DFT results

formula, symmetry, case, method, remark, result
NiAuIn, Imma, -, GGA-PBEsol, -, electron-phonon coupling strength λ 0.293; electronic MFP λ_e (T = 300 K) 7.216 nm
Ir4MgY, F-43m, -, GGA-PBEsol, doubtful, electron-phonon coupling strength λ 1.885; electronic MFP λ_e (T = 300 K) 0.886 nm
TiMo3, Fm-3m, -, GGA-PBEsol, -, electron-phonon coupling strength λ 0.342; electronic MFP λ_e (T = 300 K) 9.843 nm
AlRh3, Pm-3m, -, GGA-PBEsol, -, electron-phonon coupling strength λ 0.505; electronic MFP λ_e (T = 300 K) 3.938 nm
GaMgSc2, Fm-3m, -, GGA-PBEsol, -, electron-phonon coupling strength λ 0.181; electronic MFP λ_e (T = 300 K) 7.030 nm
Nb2WMo, C2/m, -, r²SCAN, -, electron-phonon coupling strength λ 0.318; electronic MFP λ_e (T = 300 K) 13.85 nm
HfIn, P21/m, on the lattice of NbIn, GGA-PBEsol, -, electron-phonon coupling strength λ 0.581; electronic MFP λ_e (T = 300 K) 3.539 nm
AuInSn, F-43m, -, r²SCAN, doubtful: two programs disagree under PBEsol, electron-phonon coupling strength λ 0.469